DFT results

According to HSE06, an O vacancy near the interface of amorphous ZrO2 on amorphous Al2O3 (5.4 Å into the amorphous ZrO2 from interface 1, at a site bonded to 3 Zr) (remark: one site in one model; a metastable level; this method missed its lab check; includes rebonding) has an unrelaxed trap level (+1 → 0, initial-state geometry) above the valence band top of amorphous ZrO₂ of 5.01 eV, a relaxation energy after the vertical transition from charge +1 to 0 of 1.00 eV, an unrelaxed trap level (0 → +1, initial-state geometry) above the valence band top of amorphous ZrO₂ of 3.19 eV, a relaxation energy after the vertical transition from charge 0 to +1 of 0.82 eV and a mass-weighted displacement ΔQ between charge states +1 and 0 of 13.5 amu^½ Å.